Computed values

At the PBEsol level, orthorhombic Mo13C10 in Imm2, no. 44 shows a G-modulus of 213 GPa and an E-modulus of 530 GPa.
At the r2SCAN+rVV10 level, triclinic Li2SrMo6Se6S2 in P1, no. 1 shows a G-modulus of 34 GPa and an E-modulus of 87 GPa.
At the r2SCAN+rVV10 level, trigonal Mg2ZrN2 in P-3m1, no. 164 shows a G-modulus of 63 GPa and an E-modulus of 161 GPa.
According to r2SCAN, tetragonal PaTa in P4/nmm, no. 129 has a G-modulus of 36 GPa and an E-modulus of 100 GPa.
At the r2SCAN level, monoclinic lithium stannate in C2/m, no. 12 shows a G-modulus of 58 GPa and an E-modulus of 145 GPa.
According to r2SCAN, monoclinic ScTi5N3 in P2/m, no. 10 has a G-modulus of 119 GPa and an E-modulus of 297 GPa.
According to r2SCAN, monoclinic LiVO2(OH)2 in P2_1, no. 4 has a G-modulus of 8 GPa and an E-modulus of 21 GPa.
According to r2SCAN+D4, orthorhombic niobium dioxide bromide in Pnma, no. 62 has a G-modulus of 22 GPa and an E-modulus of 55 GPa.